First-principles data

Compound  Case  Theory  Remark  Result
amorphous In-Ga oxide (In:Ga = 1:5)  O atom (bonded to 1 In and 2 Ga; 2.68 Å from the defect) at an O vacancy (charge +2; the missing O was bonded to 1 In and 2 Ga; nearest metals Ga at 2.4 Å, Ga at 2.6 Å, In at 2.6 Å, In at 3.0 Å and Ga at 3.1 Å)  r²SCAN  not checked against measurements; a learned potential made the glass; includes a lasting rearrangement of the glass; without the cell's charged background, about 0.2 eV higher per unit of positive charge; with the core hole its sign may differ  O 1s binding energy shift without final-state effects, relative to the O average in the defect-free film 0.04 eV; initial-state oxygen 1s core-electron binding energy minus that of the same atom without the defect -0.13 eV
non-crystalline In–Ga–Zn oxide with [In]:[Ga]:[Zn] = 2:1:1  O atom (bonded to 1 In, 1 Ga and 1 Zn; 2.63 Å from the defect) at an O vacancy (charge +2; the missing O was bonded to 3 In and 1 Zn; nearest metals In at 2.2 Å, In at 2.4 Å, In at 2.4 Å, Zn at 2.9 Å and Ga at 3.5 Å)  r²SCAN  not checked against measurements; a learned potential made the glass; includes a lasting rearrangement of the glass; without the cell's charged background, about 0.2 eV higher per unit of positive charge; with the core hole its sign may differ  O 1s binding energy shift without final-state effects, relative to the O average in the defect-free film -0.04 eV; initial-state oxygen 1s core-electron binding energy minus that of the same atom without the defect 0.31 eV
non-crystalline In–Ga–Zn oxide with [In]:[Ga]:[Zn] = 1:3:6  O vacancy holding one H (charge -1; with two electrons trapped on metals)  r²SCAN  not checked against measurements; a learned potential made the glass; without the cell's charged background, about 0.2 eV higher per unit of positive charge; with the core hole its sign may differ; some sites may ionize in a larger cell; some sites aren't minima in HSE06; some sites include a lasting rearrangement of the glass; most sites are probably less stable than at charge +1  mean of 31 per-site averages of the initial-state O 1s XPS binding energy shift for oxygen within 4 Å of the defect, with respect to the same atoms in its absence -0.09 eV; initial-state O 1s ⟨E_B(with defect) − E_B(without defect)⟩ over the same O atoms within 4 Å of the defect (minimum of 31 sites) -0.22 eV; maximum over 31 defect sites of the mean initial-state O 1s core-level binding-energy shift of O atoms within 4 Å of the defect, relative to the same atoms without the defect 0.18 eV
Ga2O3 with an amorphous structure  O atom (bonded to 3 Ga; 3.72 Å from the defect) at an O vacancy (charge +2; the missing O was bonded to 3 Ga; nearest metals Ga at 1.9 Å, Ga at 1.9 Å, Ga at 2.0 Å, Ga at 3.1 Å and Ga at 3.2 Å)  r²SCAN  not checked against measurements; a learned potential made the glass; without the cell's charged background, about 0.2 eV higher per unit of positive charge; with the core hole its sign may differ  O 1s binding energy shift without final-state effects, relative to the O average in the defect-free film 0.67 eV; initial-state oxygen 1s core-electron binding energy minus that of the same atom without the defect 0.34 eV
amorphous In-Ga-Zn oxide (In:Ga:Zn = 4:1:1)  O atom (bonded to 2 In and 1 Ga; 1.83 Å from the defect) at interstitial H (charge +1; as a hydroxyl; nearest metals Ga at 2.6 Å, In at 2.6 Å, In at 2.8 Å, In at 3.0 Å and In at 3.3 Å)  r²SCAN  not checked against measurements; a learned potential made the glass; the structure isn't a minimum in HSE06; includes a lasting rearrangement of the glass; without the cell's charged background, about 0.2 eV higher per unit of positive charge; with the core hole its sign may differ  O 1s binding energy shift without final-state effects, relative to the O average in the defect-free film 0.04 eV; initial-state oxygen 1s core-electron binding energy minus that of the same atom without the defect 0.34 eV
non-crystalline In–Ga–Zn oxide with [In]:[Ga]:[Zn] = 5:1:6  O atom (bonded to 4 Zn; 3.14 Å from the defect) at interstitial H (charge -1; as a hydroxyl; nearest metals In at 2.7 Å, Zn at 2.7 Å, Ga at 2.8 Å, Zn at 2.8 Å and Zn at 3.3 Å)  r²SCAN  not checked against measurements; a learned potential made the glass; it may ionize in a larger cell; metals trap two of the electrons, and in HSE06 such forms are almost never as stable as charge +1; without the cell's charged background, about 0.2 eV higher per unit of positive charge; with the core hole its sign may differ  O 1s binding energy shift without final-state effects, relative to the O average in the defect-free film 0.02 eV; initial-state oxygen 1s core-electron binding energy minus that of the same atom without the defect 0.06 eV
amorphous gallium-zinc oxide (1:1 Ga:Zn)  O atom (bonded to 1 Ga and 3 Zn; 3.14 Å from the defect) at interstitial H (charge -1; as a hydroxyl; nearest metals Ga at 2.4 Å, Zn at 2.5 Å, Zn at 2.5 Å, Ga at 2.8 Å and Ga at 3.0 Å)  r²SCAN  not checked against measurements; a learned potential made the glass; metals trap two of the electrons; without the cell's charged background, about 0.2 eV higher per unit of positive charge; with the core hole its sign may differ  O 1s binding energy shift without final-state effects, relative to the O average in the defect-free film 0.30 eV; initial-state oxygen 1s core-electron binding energy minus that of the same atom without the defect -0.15 eV
amorphous indium-gallium oxide (1:2 In:Ga)  O atom (bonded to 2 In and 1 Ga; 3.78 Å from the defect) at an O vacancy (charge +2; the missing O was bonded to 2 In and 1 Ga; nearest metals In at 2.2 Å, In at 2.3 Å, Ga at 2.8 Å, Ga at 3.3 Å and Ga at 3.5 Å)  r²SCAN  not checked against measurements; a learned potential made the glass; includes a lasting rearrangement of the glass; without the cell's charged background, about 0.2 eV higher per unit of positive charge; with the core hole its sign may differ  O 1s binding energy shift without final-state effects, relative to the O average in the defect-free film -0.57 eV; initial-state oxygen 1s core-electron binding energy minus that of the same atom without the defect 0.06 eV